Simulation summary

According to DFT-r2SCAN, TiVCo (Cmcm, orthorhombic) has a DOS at E$_F$ of 0.72 per eV per atom.

According to DFT-r2SCAN, La3Cu3Al8 (Immm) has a DOS at E$_F$ of 0.44 per eV per atom.

At the DFT-r2SCAN level, YMg2Zn4 (Immm) shows a DOS at E$_F$ of 0.45 per eV per atom.

According to DFT-r2SCAN, Zr$_2$MoAl$_3$ (R$\bar{3}$m, rhombohedral) has a DOS at E$_F$ of 0.69 per eV per atom.

At the DFT-r2SCAN level, Sr$_6$Ag$_2$N (P2$_1$/c, monoclinic) shows a DOS at E$_F$ of 0.59 per eV per atom.

At the DFT-r2SCAN level, Sr6AgAu5 (Cmmm) shows a DOS at E$_F$ of 0.72 per eV per atom.

According to DFT-r2SCAN, YAuGa3 (I-4m2) has a DOS at E$_F$ of 0.18 per eV per atom.

At the DFT-r2SCAN level, Mg$_5$Au$_2$ (C2/c, monoclinic) shows a DOS at E$_F$ of 0.31 per eV per atom.

According to DFT-r2SCAN, LaIrAl$_4$ (Pmma, orthorhombic) has a DOS at E$_F$ of 0.16 per eV per atom.

According to DFT-r2SCAN, CaY$_2$Au$_4$Zn (R$\bar{3}$m, rhombohedral) has a DOS at E$_F$ of 0.48 per eV per atom.

According to DFT-r2SCAN, La3Rh4Ga4 (C2/m) has a DOS at E$_F$ of 0.65 per eV per atom.

At the r2SCAN+rVV10 level, Sr6As3O2 (I4/mmm) shows a DOS at E$_F$ of 0.50 per eV per atom.